Compound & Symmetry & System & Functional & Remark & Result & expt. \\
\hline
trigonal ordered Si₀.₅Ge₀.₂₅Sn₀.₂₅ (112̄0) surface & P3m1 & 4.1-Å-thick slab passivated with hydrogen & rSCAN & - & theoretical band gap 2.77 eV & - \\
zinc-blende silicon carbide & - & neutral carbon-on-silicon antisite, 54-site supercell & PBEsol+D3(BJ) & - & theoretical largest gap near E_F 1.248 eV; theoretical energy gap between occupied and unoccupied states 1.248 eV & undoped SiC (3C, F-43m): band gap 2.2 eV (298 K) \\
triclinic ordered K₁.₅Na₁.₅BS₃ & P1̄ & neutral sulfur vacancy (site 2 of 3), vs. pure elements, 28 atoms/cell & DFT-LDA & doubtful: it includes the strain energy of another functional's geometry & defect formation energy 4.02 eV & - \\
Ti2GaAs3 & P-6m2 & (11-20) surface, 3.6 Å film & GGA-PBE & - & surface energy γ 0.69 J m-2 & - \\